Formula; System; Method; Remark; Result
α-cristobalite SiO2(101) with 4.9 single silanols per nm²; "reaction O-InMe(dmp)* + H2O → O-In(OH)(dmp)* + CH4 (co-reactant's ligand exchange; following O-H* + InMe2(dmp) → O-InMe(dmp)* + CH4; the grafted In is bonded to one O of the surface; dmp = 3-dimethylaminopropyl), 1.63 nm² cell"; r²SCAN+rVV10; this method missed its lab check on barriers; "activation barrier (from the adsorbed state) 1.25 eV; transition-state energy (relative to the separated reactants) 0.50 eV; reverse barrier (from the adsorbed products) 1.42 eV"
Si(100)-(2×1) with a monolayer of hydrogen (one H on every dimerized Si); reaction Si-H* + Mg(EtCp)2 → Si-Mg(EtCp)* + EtCpH (ligand exchange on a hydrogen-ended surface), 1.18 nm² cell; HSE06-D3(BJ)//r²SCAN+rVV10 with a ωB97M-V cluster correction; not checked against measurements; "activation barrier (from the adsorbed state) 1.59 eV; transition-state energy (relative to the separated reactants) 0.77 eV; reverse barrier (from the adsorbed products) 0.93 eV; overall barrier (largest rise from any state to a later one, desorption included) 1.59 eV"
Ge(100)(2×1) with two H atoms per dimer (one on each Ge); etch step (*Ge)2(*GeH)GeH + N2O(g) → (*Ge)2GeH-O-*GeH + N2(g) (N2O inserting O into the Ge-Ge dimer bond), 1.28 nm² cell; r²SCAN+rVV10; "this method missed its lab check on barriers; a lower path may exist"; "activation barrier (from the adsorbed state) 1.63 eV; transition-state energy (relative to the separated reactants) 1.48 eV; reverse barrier (from the adsorbed products) 4.45 eV; overall barrier (largest rise from any state to a later one, desorption included) 1.63 eV"